Computed values

the reaction cyclo[C(CC)CCC(CH2)CHCH]* + O* → cyclo[C(CC)CCC(CH)CHCH]* + OH* on Ru(10-15) by RPBE//rev-vdW-DF2 (remark: not checked against measurements) -> energy of reaction with all species adsorbed separately 0.75 eV
AlN(0001), with NH2 on three in four of the top Al atoms and NH3 on the rest, reaction N-H* + RuCp2 → N-Ru(C5H5)* + CpH (RuCp2 = bis(cyclopentadienyl)ruthenium), 1.00 nm² cell by r²SCAN+rVV10 (remark: not checked against measurements; the polar slab has an unscreened field) -> reaction energy between isolated reactants and isolated products 1.18 eV
clean (100)-oriented TiN surface, reaction Mo(C6H6)2 → C12H11Mo* + H* (by C-H scission, with the H going to the surface's N), in-plane cell area 1.16 nm² by optB88-vdW//r²SCAN+rVV10 (remark: not checked against measurements; a structure isn't fully relaxed) -> ΔE, separated reactants → adsorbed products 0.02 eV
clean molybdenum (110) surface, reaction MoO2Cl2 → MoO2Cl* + Cl* at a full inhibitor layer of trimethoxy(phenyl)silane (bound by SiPh(OMe)3 → SiC9H13O3* + ½ H2; 1.3 per nm²), less one molecule per cell,, in-plane cell area 1.54 nm² by rev-vdW-DF2//r²SCAN+rVV10 (remark: not checked against measurements) -> ΔE, separated reactants → adsorbed products -5.05 eV
reaction SiI* → I* + Si* on Ni/Si-terminated NiSi(010) (axes b < a < c) by optB88-vdW//rev-vdW-DF2 (remark: not checked against measurements) -> energy of reaction with all species adsorbed separately -0.09 eV
bare Si(100), with buckled dimers (p(2×2)), reaction SiH4 → SiH3* + H*, 1.18 nm² cell by r²SCAN+rVV10 (remark: not checked against measurements) -> ΔE, separated reactants → adsorbed products -2.23 eV
decomposition step of surface-bound cyclic CCCH2CH2CCHCH2CH2 to cyclic CCCH2CH2CCCH2CH2 plus adsorbed H on Ir(211) by rev-vdW-DF2 (remark: not checked against measurements) -> energy of reaction with all species adsorbed separately 0.10 eV
surface reaction AlH2Cl_ads → AlH2_ads + Cl_ads on CoAl(110), Al/Co termination by rev-vdW-DF2 (remark: this method puts whole depositions too far uphill) -> energy of reaction with all species adsorbed separately 0.50 eV
the reaction CH3C(C)CH3* → CH3C(C)CH2* + H* on Mo/N-terminated β-Mo2N(001) by RPBE//rev-vdW-DF2 (remark: not checked against measurements) -> energy of reaction with all species adsorbed separately 0.19 eV
the reaction ScBr3* + AlH2* → AlH2Br* + ScBr2* on Al/Sc-terminated Al3Sc(111) by rev-vdW-DF2 (remark: this method puts whole depositions too far uphill) -> energy of reaction with all species adsorbed separately 1.09 eV
SiCl3CH3(ads) → CH3(ads) + SiCl3(ads) on Mo3Si(110) with Si termination by r²SCAN+rVV10//rev-vdW-DF2 (remark: not checked against measurements) -> energy of reaction with all species adsorbed separately -0.56 eV
glassy Si2N2O, reaction Si-N + H2 → Si-H + H-N of one molecule with one Si-N bond, on average for 3 bonds taken as representative by PBE0-D3(BJ) on r²SCAN+rVV10 geometries (remark: the same calculation in r2SCAN+rVV10 missed its lab check on reaction energies; a learned potential made the glass; at some sites the attacked bond doesn't fully break) -> reaction energy ΔE referenced to the isolated molecule and the bare glass, negative if favorable 1.68 eV